Simulation summary

Crystal	Functional	Remark	Thermochemical threshold energy at 0 K [eV]
gas-phase DI process e⁻ + PH2(NH2) → 2e⁻ + PH2⁺ + NH2	ωB97M-V//ωB97X-D3(BJ)	not checked against measurements	12.95
Br⁺ fragment ion production via e⁻ + COBr → CO + Br⁺ + 2e⁻ in the gas phase	ωB97M-V//ωB97X-D3(BJ)	not checked against measurements	11.56